First-principles data

| Compound | Space group | Theory | Volume [Å³/atom] |
|---|---|---|---|
| Co3Zn | R-3m | PBEsol | 11.0 |
| ZnAlGaSeTe3 | P1, no. 1 | vdW-DF2 | 33.0 |
| LaAuIn3 | Fmm2, no. 42 | BEEF-vdW | 26.8 |
| Sn4Se3S2 | Cm | r²SCAN | 26.5 |